rhombohedral ScWN$_3$ in R3c, no. 161 by at 0 K, r2SCAN → maximum r$_{ij}$^S 14.05 pm/V, maximum clamped n³r/ε (ε along the applied field) 16.23 pm/V, clamped Pockels figure of merit n³r maximised over direction 442.2 pm/V
InAlN2 in Pna21 by at 0 K, r2SCAN → maximum r$_{ij}$^S 1.52 pm/V, maximum clamped n³r/ε (ε along the applied field) 1.82 pm/V, clamped Pockels figure of merit n³r maximised over direction 20.3 pm/V
monoclinic SrYAlTiO$_6$ in Pc, no. 7 by at 0 K, r2SCAN → maximum r$_{ij}$^S 23.27 pm/V, highest clamped EO figure of merit n³r 234.6 pm/V, maximum clamped n³r/ε (ε along the applied field) 4.38 pm/V
SrSbSe2F in Pca21 by at 0 K, r2SCAN+rVV10 → maximum r$_{ij}$^S 35.90 pm/V, highest clamped EO figure of merit n³r 1250.3 pm/V, clamped (n³r/ε)_max with ε along the field 66.24 pm/V
monoclinic Ba$_3$Pb$_2$Be$_4$Ti$_4$O$_{17}$ in C2, no. 5 by at 0 K, r2SCAN → maximum r$_{ij}$^S 15.62 pm/V, clamped Pockels figure of merit n³r maximised over direction 179.6 pm/V, maximum clamped n³r/ε (ε along the applied field) 4.94 pm/V
sulvanite (Cu$_3$VS$_4$) by at 0 K, r2SCAN → maximum r$_{ij}$^S 0.17 pm/V, clamped Pockels figure of merit n³r maximised over direction 3.0 pm/V, maximum clamped n³r/ε (ε along the applied field) 0.42 pm/V
SrCa3Sb4S8F4 in P1 by at 0 K, r2SCAN+rVV10 → maximum r$_{ij}$^S 1.85 pm/V, highest clamped EO figure of merit n³r 18.8 pm/V, clamped (n³r/ε)_max with ε along the field 1.36 pm/V
CuScS2 in P3m1 by at 0 K, r2SCAN → maximum r$_{ij}$^S 5.11 pm/V, clamped Pockels figure of merit n³r maximised over direction 145.8 pm/V, maximum clamped n³r/ε (ε along the applied field) 12.16 pm/V